First-principles data

ωB97M-V/SMD//B3LYP-D4 run on Si–O bond cleavage by aqueous H2PO4⁻ in the low-k organosilicate cluster model Si(CH3)3-OSiH3, explicit solvation by 3 extra waters, 1 molar etchant, direct channel, not via an adduct (remark: this method missed its lab check) finished: ΔG‡(25 °C, largest rise from reactants or any earlier minimum) = 115.0 kJ/mol, per-bond log10 TST rate (rate in s⁻¹) for 1 M etchant at T = 25 °C = -7.4, dilute-limit log k at 25 °C (k = second-order Eyring rate constant per bond in M⁻¹ s⁻¹) = -7.4
ωB97M-V/C-PCM//B3LYP-D4 run on the aqueous cleavage of the Si-C bond of Si(OH)3-C≡CH (a cluster model of a low-k film, as made or after a plasma) by water, 3 further explicit waters, in pure water, associative path (remark: this method missed its lab check) finished: ΔG‡(25 °C, largest rise from reactants or any earlier minimum) = 115.9 kJ/mol, log10 of the Eyring rate constant per bond (s⁻¹) in pure water at 25 °C = -7.5
r2SCAN-D4/SMD//B3LYP-D4 run on Si-O cleavage by aqueous HF/CH3COOH in a SiF3-OSiH3 cluster representing SiO2, 1 M pre-complexed etchant, +3 explicit H2O, associative route, alternative to the lowest route found (remark: this method missed its lab check) finished: ΔG‡(25 °C, largest rise from reactants or any earlier minimum) = 27.6 kJ/mol
ωB97M-V/SMD//B3LYP-D4 run on the aqueous cleavage of the In-O bond of InF2(H2O)-OIn(OH)2(H2O) (a cluster model of In2O3) by HCl, 3 further explicit waters, etchant at 1 mol/L, its parts already together, a path on which the metal first binds the new group (remark: this method missed its lab check; the metal has fewer neighbors than in many solids, so may react far more easily than its film; the metal may hold too few waters; ωB97M-V's barriers on metals are below measured ones; forms with a further bridge, which can be much lower, were left out) finished: ΔG‡(25 °C, largest rise from reactants or any earlier minimum) = 53.4 kJ/mol, log10 of the per-bond transition state theory rate in s⁻¹ at 25 °C with 1 M preformed etchant complex = 3.4
PBE0-D3(BJ)/SMD//B3LYP-D4 run on aqueous-phase scission of the indium–nitrogen bond in InCl2(H2O)-NH2 (a molecular model for InN) by HBr, explicit solvation by 3 extra waters, 1 molar etchant in preassociated form, bond from metal to entering group formed first (remark: this method missed its lab check; the metal has fewer neighbors than in many solids, so may react far more easily than its film; the metal may hold too few waters; ωB97M-V's barriers on metals are below measured ones) finished: ΔG‡(25 °C, largest rise from reactants or any earlier minimum) = 49.9 kJ/mol, log10 of the per-bond transition state theory rate in s⁻¹ at 25 °C with 1 M preformed etchant complex = 4.0
ωB97M-V/SMD//B3LYP-D4 run on aqueous-phase scission of the silicon–oxygen bond in Si(OSiH3)(OH)2-OH (a molecular model for SiO2) by H3PO4, 3 extra explicit H2O, [etchant] = 1 M, associative pathway (remark: this method missed its lab check) finished: ΔG‡(25 °C, largest rise from reactants or any earlier minimum) = 54.3 kJ/mol, per-bond log10 TST rate (rate in s⁻¹) for 1 M etchant at T = 25 °C = 3.3, dilute-limit log k at 25 °C (k = second-order Eyring rate constant per bond in M⁻¹ s⁻¹) = 3.3
r2SCAN-D4/SMD//B3LYP-D4 run on cleavage of the Si–O bond of Si(OH)3-OH by F⁻ in water, 3 extra explicit H2O, [etchant] = 1 M, associative pathway (remark: this method missed its lab check) finished: ΔG‡(25 °C, largest rise from reactants or any earlier minimum) = 61.9 kJ/mol, per-bond log10 TST rate (rate in s⁻¹) for 1 M etchant at T = 25 °C = 1.9
r2SCAN-D4/SMD//B3LYP-D4 run on aqueous-phase scission of the silicon–oxygen bond in SiF3-OSiH3 (a molecular model for SiO2) by H3PO4, 3 additional explicit water molecules, 1 M etchant, associative pathway, not the lowest path found (remark: this method missed its lab check; rough, as a constrained structure stands in for a saddle) finished: ΔG‡(25 °C, largest rise from reactants or any earlier minimum) = 45.4 kJ/mol
LC-ωPBE-D3(BJ)/SMD//B3LYP-D4 run on Si–Si bond scission by HF2⁻ in water for the silicon model cluster Si(SiH3)2(OH)–SiH3, 6 additional explicit water molecules, 1 M etchant, associative pathway, not the lowest path found (remark: this method missed its lab check) finished: ΔG‡(25 °C, largest rise from reactants or any earlier minimum) = 99.5 kJ/mol
ωB97M-V/C-PCM//B3LYP-D4 run on Ge-N bond breaking by aqueous H3PO4 etchant on surface-oxidized Ge nitride (surface cluster model Ge(OH)3-NH2), 3 extra explicit H2O, [etchant] = 1 M, associative pathway (remark: this method missed its lab check) finished: ΔG‡(25 °C, largest rise from reactants or any earlier minimum) = 37.3 kJ/mol, per-bond log10 TST rate (rate in s⁻¹) for 1 M etchant at T = 25 °C = 6.3
ωB97M-V/C-PCM//B3LYP-D4 run on neutral Ga–Sb bond hydrolysis in Ga(OH)2(H2O)–SbH2 (GaSb cluster model) in water, hydrolysis pathway, in pure water, 3 extra water molecules treated explicitly (remark: this method missed its lab check; the metal has fewer neighbors than in many solids, so may react far more easily than its film; the metal may hold too few waters; ωB97M-V's barriers on metals are below measured ones) finished: ΔG‡(25 °C, largest rise from reactants or any earlier minimum) = 118.7 kJ/mol, log10 of the Eyring rate constant per bond (s⁻¹) in pure water at 25 °C = -8.0
PBE0-D3(BJ)/SMD//B3LYP-D4 run on reaction in which solvent water hydrolyzes the Ge–N bond of a Ge(OH)3-NHGe(OH)3 cluster mimicking an oxidized germanium nitride surface, 3 additional explicit water molecules, pure water, associative pathway, not the lowest one found (remark: this method missed its lab check) finished: ΔG‡(25 °C, largest rise from reactants or any earlier minimum) = 49.3 kJ/mol
LC-ωPBE-D3(BJ)/SMD//B3LYP-D4 run on aqueous oxidation of the Si-Si bond of SiH3-SiH3 (a cluster model of silicon) by H2O2 with F⁻, 3 further explicit waters, etchant at 1 mol/L, its parts already together, an alternative to the lowest path found, multistep oxidation (remark: this method missed its lab check) finished: ΔG‡(25 °C, largest rise from reactants or any earlier minimum) = 125.2 kJ/mol
ωB97M-V/C-PCM//B3LYP-D4 run on aqueous etch step in which OH⁻ breaks the Si-O bond of the Hf-silicate cluster Si(OH)3-OHf(OH)3, 3 extra explicit H2O, [etchant] = 1 M, associative pathway (remark: this method missed its lab check; the metal has fewer neighbors than in many solids, so may react far more easily than its film; the metal may hold too few waters; forms with a further bridge, which can be much lower, were left out) finished: ΔG‡(25 °C, largest rise from reactants or any earlier minimum) = 80.8 kJ/mol, per-bond log10 TST rate (rate in s⁻¹) for 1 M etchant at T = 25 °C = -1.4
r2SCAN-D4/SMD//B3LYP-D4 run on the aqueous cleavage of the Si-O bond of Si(OH)3-OSiH3 (a cluster model of SiO2) by H2O2 (keeping its O-O bond), 3 further explicit waters, etchant at 1 mol/L, an alternative to the lowest path found, associative path (remark: this method missed its lab check) finished: ΔG‡(25 °C, largest rise from reactants or any earlier minimum) = 84.9 kJ/mol
ωB97M-V/SMD//B3LYP-D4 run on the aqueous cleavage of the Si-N bond of Si(OH)3-NHCH3 (a cluster model of SiCN) by acid hydrolysis with H3O⁺, 3 further explicit waters, etchant at 1 mol/L, associative path (remark: this method missed its lab check; ωB97M-V's Si-N barriers are far below those from measured etch rates) finished: ΔG‡(25 °C, largest rise from reactants or any earlier minimum) = 34.8 kJ/mol, per-bond log10 TST rate (rate in s⁻¹) for 1 M etchant at T = 25 °C = 6.7
r2SCAN-D4/SMD//B3LYP-D4 run on oxidation by the HO2⁻ anion in water of the Si-Ge bond in a Si(OSiH3)2(GeH3)-GeH3 cluster representing SiGe with a native oxide layer, 1 M etchant, +3 explicit H2O, multi-step oxidation (remark: this method missed its lab check; rough, as its top isn't a saddle; ωB97M-V's barriers for Ge and SiGe are far above those from measured etch rates) finished: ΔG‡(25 °C, largest rise from reactants or any earlier minimum) = 32.7 kJ/mol, per-bond log10 TST rate (rate in s⁻¹) for 1 M etchant at T = 25 °C = 7.1
PBE0-D3(BJ)/SMD//B3LYP-D4 run on the aqueous cleavage of the Al-O bond of [C2H8AlO8]⁺ (SMILES O=C1[O][Al+:1](<-[OH2])(<-[OH2])(<-[OH2])(<-[OH2:2])[O]C1=O, between its mapped atoms) by water, 3 further explicit waters, in pure water, water exchange (remark: this method missed its lab check; ωB97M-V's barriers on metals are below measured ones) finished: ΔG‡(25 °C, largest rise from reactants or any earlier minimum) = 32.4 kJ/mol, log10 of the Eyring rate constant per bond (s⁻¹) in pure water at 25 °C = 7.1
PBE0-D3(BJ)/SMD//B3LYP-D4 run on aqueous cleavage of the Si-Si bond of Si(OH)3-SiH2CH3 (a cluster model of carbon-doped silicon) by OH⁻, 3 additional explicit water molecules, 1 M etchant, associative pathway, not the lowest path found (remark: this method missed its lab check) finished: ΔG‡(25 °C, largest rise from reactants or any earlier minimum) = 57.0 kJ/mol
r2SCAN-D4/SMD//B3LYP-D4 run on the aqueous oxidation of the Si-Ge bond of SiH2(GeH3)-GeH3 (a cluster model of SiGe) by H2O2 with NH3, 3 further explicit waters, etchant at 1 mol/L, its parts already together, multistep oxidation (remark: this method missed its lab check; ωB97M-V's barriers for Ge and SiGe are far above those from measured etch rates) finished: ΔG‡(25 °C, largest rise from reactants or any earlier minimum) = 55.4 kJ/mol, log10 of the per-bond transition state theory rate in s⁻¹ at 25 °C with 1 M preformed etchant complex = 3.1
ωB97M-V/SMD//B3LYP-D4 run on Si–Si bond cleavage by HF in water at the (100)-like SiHF-Si edge site of the H-terminated Si10 cage cluster, 3 extra explicit H2O, [etchant] = 1 M, associative pathway (remark: this method missed its lab check; B3LYP-D4 and ωB97M-V disagree, so the saddle may be misplaced) finished: ΔG‡(25 °C, largest rise from reactants or any earlier minimum) = 71.7 kJ/mol, per-bond log10 TST rate (rate in s⁻¹) for 1 M etchant at T = 25 °C = 0.2, dilute-limit log k at 25 °C (k = second-order Eyring rate constant per bond in M⁻¹ s⁻¹) = 0.2
ωB97M-V/SMD//B3LYP-D4 run on neutral Si–Sn bond hydrolysis in Si(OH)3–SnH3 (SiGeSn cluster model) in water, +3 explicit H2O, pure H2O, associative (remark: this method missed its lab check) finished: ΔG‡(25 °C, largest rise from reactants or any earlier minimum) = 59.0 kJ/mol, log10 of the Eyring rate constant per bond (s⁻¹) in pure water at 25 °C = 2.5
LC-ωPBE-D3(BJ)/SMD//B3LYP-D4 run on the aqueous cleavage of the Si-O bond of Si(OH)3-OB(OH)3⁻ (a cluster model of borosilicate glass) by acid hydrolysis with H3O⁺, 3 further explicit waters, etchant at 1 mol/L, associative path (remark: this method missed its lab check) finished: ΔG‡(25 °C, largest rise from reactants or any earlier minimum) = 60.9 kJ/mol, per-bond log10 TST rate (rate in s⁻¹) for 1 M etchant at T = 25 °C = 2.1
r2SCAN-D4/SMD//B3LYP-D4 run on aqueous cleavage of the Si-O bond of Si(OH)3-OAs(OH)2 (a cluster model of arsenic-doped oxide) by water, 3 additional explicit water molecules, pure water, associative pathway, not the lowest one found (remark: this method missed its lab check) finished: ΔG‡(25 °C, largest rise from reactants or any earlier minimum) = 71.7 kJ/mol